First-principles data

Calculations on antimony incorporated on the indium sublattice in indium gallium zinc oxide in R3m (ordered structure, +2 charge state, defect concentration 1×10²⁰ cm⁻³, electron-phonon scattering neglected) with r²SCAN + T-matrix and Boltzmann transport (remark: this method missed its lab check on dopants that give free carriers; the real, disordered material conducts heat much less well) yield a mean phonon-defect scattering rate from the mass change alone (0.5 THz) of 5.7e-05 ns⁻¹, a mean phonon-defect scattering rate from the mass change alone (1 THz) of 0.00090 ns⁻¹, a mean phonon-defect scattering rate from the mass change alone (1.5 THz) of 0.0054 ns⁻¹, a mean phonon-defect scattering rate from the mass change alone (2 THz) of 0.019 ns⁻¹, a mean phonon-defect scattering rate from the mass change alone (3 THz) of 1.3 ns⁻¹ and a mean phonon-defect scattering rate from the mass change alone (4 THz) of 0.46 ns⁻¹.
With r²SCAN + T-matrix and Boltzmann transport, we obtain for chlorine incorporated on the arsenic sublattice in zincblende aluminum arsenide in F4̄3m (charge +2, defect conc. 1E20 cm-3, w/o free-carrier scattering) (remark: this method missed its lab check on dopants that give free carriers; rough, as an atom is too loosely held to be harmonic) a mean phonon-defect scattering rate from the mass change alone (0.5 THz) of 0.0043 ns⁻¹, a mean phonon-defect scattering rate from the mass change alone (1 THz) of 0.072 ns⁻¹, a mean phonon-defect scattering rate from the mass change alone (1.5 THz) of 0.40 ns⁻¹, a mean phonon-defect scattering rate from the mass change alone (2 THz) of 1.5 ns⁻¹, a mean phonon-defect scattering rate from the mass change alone (3 THz) of 13 ns⁻¹ and a mean phonon-defect scattering rate from the mass change alone (4 THz) of 34 ns⁻¹.
Calculations on rhenium incorporated on the aluminum sublattice in alpha-aluminum oxide in R3̄c (1 × 10^20 defects per cm^3, each with charge +1 and 3 unpaired electrons, no phonon scattering by free carriers) with r²SCAN + T-matrix and Boltzmann transport (remark: this method missed its lab check on dopants that give free carriers; leaves out scattering by the defect's spin or reorientation) yield a mean phonon-defect scattering rate from the mass change alone (2 THz) of 4.3 ns⁻¹, a mean phonon-defect scattering rate from the mass change alone (3 THz) of 71 ns⁻¹, a mean phonon-defect scattering rate from the mass change alone (4 THz) of 570 ns⁻¹, a mean phonon-defect scattering rate from the mass change alone (6 THz) of 86 ns⁻¹, a mean phonon-defect scattering rate from the mass change alone (8 THz) of 70 ns⁻¹ and a mean phonon-defect scattering rate from the mass change alone (12 THz) of 43 ns⁻¹.
With HSE06 (partly with r²SCAN force constants) + T-matrix and Boltzmann transport, we obtain for carbon incorporated on the arsenic sublattice in cubic boron arsenide in F4̄3m (charge -1, defect conc. 1E20 cm-3, w/o free-carrier scattering) (remark: the same calculation in r2SCAN missed its lab check on dopants that give free carriers; from a small supercell, whose images affect the defect strongly) a mean phonon-defect scattering rate from the mass change alone (1.5 THz) of 0.14 ns⁻¹, a mean phonon-defect scattering rate from the mass change alone (2 THz) of 0.43 ns⁻¹, a mean phonon-defect scattering rate from the mass change alone (3 THz) of 2.0 ns⁻¹, a mean phonon-defect scattering rate from the mass change alone (4 THz) of 6.6 ns⁻¹, a mean phonon-defect scattering rate from the mass change alone (6 THz) of 36 ns⁻¹ and a mean phonon-defect scattering rate from the mass change alone (8 THz) of 66 ns⁻¹.
With r²SCAN + T-matrix and Boltzmann transport, we obtain for yttrium incorporated on the silicon sublattice in β-silicon nitride (charge -1, defect conc. 1E20 cm-3, w/o free-carrier scattering) (remark: this method missed its lab check on dopants that give free carriers; this method makes the pure crystal's conductivity far too high) a mean phonon-defect scattering rate from the mass change alone (2 THz) of 0.73 ns⁻¹, a mean phonon-defect scattering rate from the mass change alone (3 THz) of 6.2 ns⁻¹, a mean phonon-defect scattering rate from the mass change alone (4 THz) of 21 ns⁻¹, a mean phonon-defect scattering rate from the mass change alone (6 THz) of 150 ns⁻¹, a mean phonon-defect scattering rate from the mass change alone (8 THz) of 88 ns⁻¹ and a mean phonon-defect scattering rate from the mass change alone (12 THz) of 58 ns⁻¹.
With PBEsol (partly with r²SCAN force constants) + T-matrix and Boltzmann transport, we obtain for manganese incorporated on the silicon sublattice in 3C-silicon carbide (1 × 10^20 defects per cm^3, each with charge +1 and 2 unpaired electrons, no phonon scattering by free carriers) (remark: the same calculation in r2SCAN missed its lab check on dopants that give free carriers; leaves out scattering by the defect's spin or reorientation; from a small supercell, whose images affect the defect strongly) a mean phonon-defect scattering rate from the mass change alone (2 THz) of 0.076 ns⁻¹, a mean phonon-defect scattering rate from the mass change alone (3 THz) of 0.46 ns⁻¹, a mean phonon-defect scattering rate from the mass change alone (4 THz) of 2.0 ns⁻¹, a mean phonon-defect scattering rate from the mass change alone (6 THz) of 27 ns⁻¹, a mean phonon-defect scattering rate from the mass change alone (8 THz) of 81 ns⁻¹ and a mean phonon-defect scattering rate from the mass change alone (12 THz) of 37 ns⁻¹.
Calculations on H on P's site in zinc-blende AlP in F-43m (neutral, H relaxed off the site, like an interstitial beside a vacancy, 1e20 defects/cm³) with r²SCAN + T-matrix and Boltzmann transport (remark: this method missed its lab check) yield a mean phonon-defect scattering rate from the mass change alone (1 THz) of 0.039 ns⁻¹, a mean phonon-defect scattering rate from the mass change alone (1.5 THz) of 0.20 ns⁻¹, a mean phonon-defect scattering rate from the mass change alone (2 THz) of 0.64 ns⁻¹, a mean phonon-defect scattering rate from the mass change alone (3 THz) of 3.6 ns⁻¹, a mean phonon-defect scattering rate from the mass change alone (4 THz) of 15 ns⁻¹ and a mean phonon-defect scattering rate from the mass change alone (6 THz) of 56 ns⁻¹.
With HSE06 (partly with r²SCAN force constants) + T-matrix and Boltzmann transport, we obtain for indium incorporated on the gallium sublattice in β-gallium(III) oxide (oct. Ga site, uncharged, defect conc. 1E20/cm³) (remark: the same calculation in r2SCAN missed its lab check) a mean phonon-defect scattering rate from the mass change alone (1.5 THz) of 0.21 ns⁻¹, a mean phonon-defect scattering rate from the mass change alone (2 THz) of 0.93 ns⁻¹, a mean phonon-defect scattering rate from the mass change alone (3 THz) of 9.2 ns⁻¹, a mean phonon-defect scattering rate from the mass change alone (4 THz) of 26 ns⁻¹ and a mean phonon-defect scattering rate from the mass change alone (6 THz) of 14 ns⁻¹.
Calculations on substitutional beryllium in silicon-I (charge -2, defect conc. 1E20 cm-3, w/o free-carrier scattering) with r²SCAN + T-matrix and Boltzmann transport (remark: this method missed its lab check on dopants that give free carriers) yield a mean phonon-defect scattering rate from the mass change alone (1 THz) of 0.012 ns⁻¹, a mean phonon-defect scattering rate from the mass change alone (1.5 THz) of 0.061 ns⁻¹, a mean phonon-defect scattering rate from the mass change alone (2 THz) of 0.20 ns⁻¹, a mean phonon-defect scattering rate from the mass change alone (3 THz) of 1.3 ns⁻¹, a mean phonon-defect scattering rate from the mass change alone (4 THz) of 7.2 ns⁻¹ and a mean phonon-defect scattering rate from the mass change alone (6 THz) of 30 ns⁻¹.
Calculations on Sb on Si's site in zinc-blende GeSi in F-43m (ordered model, charge +1, no free-carrier scattering, 1e20 defects/cm³) with HSE06 (partly with r²SCAN force constants) + T-matrix and Boltzmann transport (remark: the same calculation in r2SCAN missed its lab check on dopants that give free carriers; the real, disordered material conducts heat much less well) yield a mean phonon-defect scattering rate from the mass change alone (0.5 THz) of 0.016 ns⁻¹, a mean phonon-defect scattering rate from the mass change alone (1 THz) of 0.32 ns⁻¹, a mean phonon-defect scattering rate from the mass change alone (1.5 THz) of 2.5 ns⁻¹, a mean phonon-defect scattering rate from the mass change alone (2 THz) of 19 ns⁻¹, a mean phonon-defect scattering rate from the mass change alone (3 THz) of 53 ns⁻¹ and a mean phonon-defect scattering rate from the mass change alone (4 THz) of 26 ns⁻¹.
With HSE06 (partly with r²SCAN force constants) + T-matrix and Boltzmann transport, we obtain for Sb on In's site in bixbyite In2O3 in Ia-3 (S6-symmetric In site, charge +2, no free-carrier scattering, 1e20 defects/cm³) (remark: the same calculation in r2SCAN missed its lab check on dopants that give free carriers) a mean phonon-defect scattering rate from the mass change alone (0.5 THz) of 5.4e-05 ns⁻¹, a mean phonon-defect scattering rate from the mass change alone (1 THz) of 0.00089 ns⁻¹, a mean phonon-defect scattering rate from the mass change alone (1.5 THz) of 0.0050 ns⁻¹, a mean phonon-defect scattering rate from the mass change alone (2 THz) of 0.020 ns⁻¹, a mean phonon-defect scattering rate from the mass change alone (3 THz) of 0.37 ns⁻¹ and a mean phonon-defect scattering rate from the mass change alone (4 THz) of 0.34 ns⁻¹.
Calculations on boron incorporated on the nitrogen sublattice in wurtzite aluminum nitride (q = +4, B relaxed into a vacancy–B_i-like complex, phonon–electron scattering omitted, n_def = 1 × 10^20 cm^-3) with PBEsol (partly with r²SCAN force constants) + T-matrix and Boltzmann transport (remark: the same calculation in r2SCAN missed its lab check on dopants that give free carriers) yield a mean phonon-defect scattering rate from the mass change alone (2 THz) of 0.0018 ns⁻¹, a mean phonon-defect scattering rate from the mass change alone (3 THz) of 0.0089 ns⁻¹, a mean phonon-defect scattering rate from the mass change alone (4 THz) of 0.028 ns⁻¹, a mean phonon-defect scattering rate from the mass change alone (6 THz) of 0.16 ns⁻¹, a mean phonon-defect scattering rate from the mass change alone (8 THz) of 0.62 ns⁻¹ and a mean phonon-defect scattering rate from the mass change alone (12 THz) of 0.40 ns⁻¹.
Calculations on silicon incorporated on the indium sublattice in cubic indium phosphide in F4̄3m (charge +1, defect conc. 1E20 cm-3, w/o free-carrier scattering) with HSE06 (partly with r²SCAN force constants) + T-matrix and Boltzmann transport (remark: the same calculation in r2SCAN missed its lab check on dopants that give free carriers) yield a mean phonon-defect scattering rate from the mass change alone (0.5 THz) of 0.025 ns⁻¹, a mean phonon-defect scattering rate from the mass change alone (1 THz) of 0.44 ns⁻¹, a mean phonon-defect scattering rate from the mass change alone (1.5 THz) of 2.8 ns⁻¹, a mean phonon-defect scattering rate from the mass change alone (2 THz) of 13 ns⁻¹ and a mean phonon-defect scattering rate from the mass change alone (3 THz) of 72 ns⁻¹.
With HSE06 (partly with r²SCAN force constants) + T-matrix and Boltzmann transport, we obtain for Ge on In's site in zinc-blende InAs in F-43m (charge +1, no free-carrier scattering, 1e20 defects/cm³) (remark: the same calculation in r2SCAN missed its lab check on dopants that give free carriers) a mean phonon-defect scattering rate from the mass change alone (0.5 THz) of 0.0075 ns⁻¹, a mean phonon-defect scattering rate from the mass change alone (1 THz) of 0.18 ns⁻¹, a mean phonon-defect scattering rate from the mass change alone (1.5 THz) of 2.3 ns⁻¹ and a mean phonon-defect scattering rate from the mass change alone (2 THz) of 11 ns⁻¹.
With PBEsol (partly with r²SCAN force constants) + T-matrix and Boltzmann transport, we obtain for gold incorporated on the zinc sublattice in zincite (zinc oxide) (1E20 defects/cm3 of charge -1, Au relaxes away from the ideal site, phonon scattering by carriers not included) (remark: the same calculation in r2SCAN missed its lab check on dopants that give free carriers) a mean phonon-defect scattering rate from the mass change alone (1.5 THz) of 12 ns⁻¹, a mean phonon-defect scattering rate from the mass change alone (2 THz) of 97 ns⁻¹, a mean phonon-defect scattering rate from the mass change alone (3 THz) of 28 ns⁻¹ and a mean phonon-defect scattering rate from the mass change alone (4 THz) of 23 ns⁻¹.
With HSE06 (partly with r²SCAN force constants) + T-matrix and Boltzmann transport, we obtain for iron incorporated on the boron sublattice in c-boron nitride (charge state 0, 5 unpaired spins, defect concentration 1e20 cm⁻³) (remark: the same calculation in r2SCAN missed its lab check; leaves out scattering by the defect's spin or reorientation) a mean phonon-defect scattering rate from the mass change alone (3 THz) of 0.33 ns⁻¹, a mean phonon-defect scattering rate from the mass change alone (4 THz) of 1.2 ns⁻¹, a mean phonon-defect scattering rate from the mass change alone (6 THz) of 11 ns⁻¹, a mean phonon-defect scattering rate from the mass change alone (8 THz) of 100 ns⁻¹, a mean phonon-defect scattering rate from the mass change alone (12 THz) of 170 ns⁻¹ and a mean phonon-defect scattering rate from the mass change alone (16 THz) of 71 ns⁻¹.